{"compound": "MgZnO2", "space_group": "R-3m, No. 166", "method": "DFT (PBE)", "ΔE relative to Cm [meV/atom]": 41.14}